DFT results

Ag2PdSn (space group Pm), -2% uniaxial strain along [001] by GGA-PBEsol => DOS near EF (about ±0.2 eV) 0.351 states/eV per atom, energy difference ΔE with respect to the unstrained lattice 2.056 meV/atom, tension-positive uniaxial stress -2.108 GPa